monoclinic B₄Ba₂Pd₅ in C2/m, monoclinic, substitutional carbon impurity at the boron site (C_{B}) (9-fold site), 1 out of 12
functional: PET-OMat-S (machine-learned potential)
substitution energy E_sub: 0.70 eV

TaMo2 in I4/mmm, Fe substituting for Mo, 1 in 18
functional: PET-OMat-S (machine-learned potential)
substitution energy E_sub: 0.83 eV

B1 CHf, substitutional platinum impurity at the hafnium site (Pt_{Hf}), 1 out of 16
functional: HSE06 hybrid DFT
substitution energy E_sub: 5.08 eV

triclinic AuS₂Sb in P-1, triclinic, substitutional cadmium impurity at the antimony site (Cd_{Sb}), 1 out of 8
functional: AM05
remark: doubtful: it includes the strain energy of another functional's geometry
substitution energy E_sub: 0.52 eV

monoclinic CsCuNaP in P2₁/m, monoclinic, substitutional selenium impurity at the phosphorus site (Se_{P}), 1 out of 8
functional: HSE06 hybrid DFT
remark: doubtful
substitution energy E_sub: -0.31 eV

cubic Ge₃La₄ in I-43d, cubic, substitutional silicon impurity at the germanium site (Si_{Ge}), 1 out of 12
functional: r2SCAN meta-GGA
substitution energy E_sub: 0.49 eV

trigonal C₅Mo₂Si₂Ti in P3m1, trigonal, substitutional gallium impurity at the silicon site (Ga_{Si}) (site 1 of 2), 1 out of 8
functional: r2SCAN+D3(BJ)-ATM
substitution energy E_sub: 1.24 eV

hexagonal BaIr in P6₃/mmc, hexagonal, substitutional platinum impurity at the iridium site (Pt_{Ir}) (site 1 of 2), 1 out of 16
functional: BEEF-vdW
remark: doubtful: it includes the strain energy of another functional's geometry
substitution energy E_sub: -1.09 eV